compound  space group  system  method  remark  harmonic wavenumber ν̃ [cm⁻¹]
HZO (HfZrO4)  Pc, #7  aluminum incorporated on the hafnium sublattice adjacent to silicon incorporated on the hafnium sublattice, polar orthorhombic phase, Hf and Zr in alternate (001) planes, charge -1, C1 symmetry, local vibrational mode: the 2nd highest of 3, mainly a stretch of O-Si  PBEsol at r²SCAN's lattice  its lab check passed, but had no case like this  859